Simulation summary

| compound | case | theory | remark | photon energy of vertical emission on hole capture at charge -2, if radiative [eV] | vertical valence-band-to-defect transition energy, initial charge -1 [eV] |
|---|---|---|---|---|---|
| monoclinic HfO2 | cobalt substitutional on hafnium (CoHf), spin-polarized, total moment 4 μB at charge state -1 and 3 μB at charge state -2 | DD-r2SCAN | the host also self-traps holes; such values missed their lab check | 1.55 | 3.59 |